First-principles data

LAK on r2SCAN geometries gives an O atom (bonded to 1 In, 1 Ga and 1 Zn at 1.91 to 2.13 Å) in melt-quenched amorphous InGaZnO4 (quench rate 3 K/ps) (sample 2, generated by quenching, no defect introduced) (remark: such values missed their lab check; a learned potential made the glass; the sign means little, as η is near 1) an electric quadrupole coupling constant C_Q of the O-17 nucleus of -2.81 MHz.